Fe4 P2 Ti1 in P4₂/mnm
functional: DFT-r2SCAN
magnon stiffness constant D: 305 meV Å²
exchange constant A: 13 pJ/m

Ir2 Mg1 O6 Pd1 in Cmmm
functional: DFT-r2SCAN
magnon stiffness constant D: 426 meV Å²
exchange constant A: 2.6 pJ/m

Ba1 Ni2 P2 Sr1 in P3̄m1
functional: DFT-r2SCAN
magnon stiffness constant D: 278 meV Å²
exchange constant A: 0.21 pJ/m

Ba2RuNbO6 in Fm-3m
functional: DFT-r2SCAN
magnon stiffness constant D: 1060 meV Å²
exchange constant A: 3.2 pJ/m

F9 K3 Li2 Sc1 in P3̄m1
functional: DFT-r2SCAN
magnon stiffness constant D: 122 meV Å²
exchange constant A: 0.25 pJ/m

KReBr6 in C2/c
functional: DFT-r2SCAN
magnon stiffness constant D: 308 meV Å²
exchange constant A: 1.0 pJ/m

Ba2 Bi1 Mg1 O6 in Fm3̄m
functional: DFT-r2SCAN
magnon stiffness constant D: 876 meV Å²
exchange constant A: 2.4 pJ/m

Fe1 Mn1 V2 in Fm3̄m
functional: DFT-r2SCAN
remark: may be wrong, to judge by measurements
magnon stiffness constant D: 9020 meV Å²
exchange constant A: 67 pJ/m